| Compound | Space group | Case | Functional | Result |
|---|---|---|---|---|
| Ga6P4SbAs | Pm | - | PET-MAD-S 1.6+D3(BJ) (machine-learned potential) | volume 21.6 A^3/atom |
| Fe6GaSn | P-6m2 | spins alternating (0001) planes | DFT-PBE | net spin moment 0.05 μB per atom |